Calculated properties

HSE run on Al3GaIn2Sb6 (Pmm2), Ga_In^{×} center, 48-atom host supercell, chemical potentials taken from the elemental phases finished: formation energy = -0.06 eV
HSE run on CoAu5 (P4/mmm), (101) surface, 11.1 Å film (remark: doubtful: the cells may be in different spin or electronic states, so their differences needn't come from the stated change) finished: magnetic moment = 0.37 μB per atom
HSE run on LaPbO (P4/nmm) finished: theoretical band gap = 0.00 eV
r²SCAN run on (110) ordered ZrIn0.5Al0.5 surface (Pmmm), film 5.0 angstroms in thickness finished: theoretical band gap = 0.00 eV
GAM run on Pb6Se7Sn2Te (Pm), v_Se^{×} center (site 1 of 7), 32-atom host supercell, chemical potentials taken from the elemental phases (remark: doubtful: it includes the strain energy of another functional's geometry) finished: formation energy = 1.76 eV
r2SCAN+rVV10 run on AcCsS2 (R3m) finished: formation energy = -2.23 eV per atom
HSE run on C2S2Sc3Y (P3m1), C_i^{×} center, 32-site supercell finished: theoretical gap between filled and empty levels = 0.000 eV
rVV10 run on Pt2Se8SnV (C2/m), two-dimensional crystal, number of layers: 2 finished: ionization energy = 5.32 eV
HSE run on Hf3TiNb2CoSb2 (Amm2) finished: formation energy = -0.36 eV per atom
HISS run on Br6Cu2Te (R-3), two-dimensional crystal, thickness 1 layer finished: electron effective mass = 0.54 electron masses
PET-MAD-S 1.6+D3(BJ) (machine-learned potential) run on SnGeTe4 (I-4) finished: shear modulus (Hill average) = 11.78 GPa, Young's modulus (Hill average) = 29.34 GPa, elastic constant C11 = 28.59 GPa, elastic constant C12 = 7.35 GPa, elastic constant C13 = 19.47 GPa, elastic constant C33 = 35.92 GPa
MS1 run on Hf2ZrO (Pnna), (110) surface, 9.4 Å film finished: density of states within about 0.2 eV of the Fermi level = 0.811 states/eV per atom
vdW-DF2 run on NbPt2SSe2Te3 (Cm) finished: density of states within about 0.4 eV of the Fermi level = 0.572 states/eV per atom
r²SCAN run on Al8Ni3 (C2/m) finished: density of states within about 0.4 eV of the Fermi level = 0.461 states/eV per atom
DD-RSH-CAM run on ordered MoS1.5Te0.5 (Pmc21), Mo_Te^{×} center, 24-site supercell finished: theoretical widest gap near the Fermi level = 0.890 eV, theoretical gap between filled and empty levels = 0.890 eV, net spin moment of the cell = 2 μB, largest spin moment on one atom = 2.357 μB
PET-OMat-S (machine-learned potential) run on Ga2S5Se3Zr4 (Cm) finished: highest zone-centre vibration of the computed cell = 313.4 cm⁻¹, energy of mixing from Zr2GaSe4 and Zr2GaS4 in the P2/m structure = 1.403 meV/atom
SOGGA run on BrI2La (P21/m) finished: hole mass (harmonic mean over directions) = 0.680 m_e
GGA-PBEsol run on B2Ru (Pmmn), Ga_Ru center, sublattice concentration 1/8 finished: density of states within about 0.4 eV of the Fermi level = 0.276 states/eV per atom
r²SCAN run on MnO6RaTe (P312) finished: largest spin moment on one atom = 2.640 μB
LDA run on ordered Cs0.2Rb0.8I (R-3m), Ba_Rb center (site 2 of 2), sublattice concentration 1/12 (remark: doubtful: the moment doesn't fit the electron count, so bands are partly filled on this k-mesh) finished: net spin moment of the cell = 0.555 μB, largest spin moment on one atom = 0.110 μB
r²SCAN run on Ni3Si (Pm-3m) finished: Poisson's ratio (Hill average) = 0.287, longitudinal speed of sound in a polycrystal = 6.958 km/s, transverse speed of sound in a polycrystal = 3.805 km/s, elastic Debye temperature = 578.6 K
EAM (force field) run on ordered W0.5Mo0.5 (Cmme) finished: volume = 15.8 Å³ per atom
DSH run on O3PY3 (P-1) finished: theoretical widest gap near the Fermi level = 2.429 eV, theoretical gap between filled and empty levels = 2.429 eV
optB86b-vdW run on Fe3Ni20B6 (Fm-3m), neutral O interstitial, 29-atom cell finished: density of states within about 0.4 eV of the Fermi level = 0.838 states/eV per atom, spin polarisation near the Fermi level = -14.27 %, net spin moment of the cell = 11.04 μB, largest spin moment on one atom = 2.833 μB
DD-RSH-CAM run on YMnGeO5 (P-1), neutral Mn-on-Ge antisite, 32-atom cell finished: theoretical widest gap near the Fermi level = 3.407 eV, theoretical gap between filled and empty levels = 3.407 eV, net spin moment of the cell = 5 μB, largest spin moment on one atom = 3.575 μB
HLE17 run on RbVOBr4 (C2), neutral O vacancy, 28-atom cell finished: net spin moment of the cell = 2.021 μB, largest spin moment on one atom = 1.381 μB
MACE-MPA-0 (machine-learned potential) run on BiCuO2 (C2/m) finished: shear modulus (Hill average) = 16.55 GPa, Young's modulus (Hill average) = 44.73 GPa, Poisson's ratio (Hill average) = 0.351, longitudinal speed of sound in a polycrystal = 3.162 km/s, transverse speed of sound in a polycrystal = 1.515 km/s, elastic Debye temperature = 195.2 K
r2SCAN+rVV10 run on cubic CaO3Si perovskite, W_Si center, sublattice concentration 1/8 finished: net spin moment of the cell = 2 μB
HSEsol run on (010) MgSnSr surface (Pnma), film 7.3 angstroms in thickness finished: theoretical band gap = 0.20 eV
r²SCAN run on Ti2CAs (P63/mmc), Al substituting for As, 25% Al finished: lattice constant a = 3.161 Å, lattice constant c = 12.42 Å, mean distance from the doped site to its 6 nearest neighbours = 2.901 Å, change in volume per atom = 1.371 %
GGA-PBEsol run on (110) N2YZr surface (P4/mmm), film 7.0 angstroms in thickness finished: surface energy = 1.29 J/m²
r²SCAN run on Cd3RhYZn (R3m) finished: shear modulus (Hill average) = 43.56 GPa, Young's modulus (Hill average) = 113.8 GPa, highest zone-centre vibration of the computed cell = 269.0 cm⁻¹, energy of mixing from YRhZn4 and YRhCd4 in the F-43m structure = 28.92 meV/atom, Poisson's ratio (Hill average) = 0.307